Computed values

germanium in Fd-3m, no. 227, 90° Shockley partial, Burgers vector 1/6⟨112⟩, line along ⟨110⟩, glide plane (111), core structure: glide set, with the double-period reconstruction, dipole array with cores 20 Å apart
functional: r²SCAN
remark: not checked against measurements
minimum Ge-Ge bond length in the core: 2.40 Å
upper limit of the germanium–germanium bond lengths at the core: 2.58 Å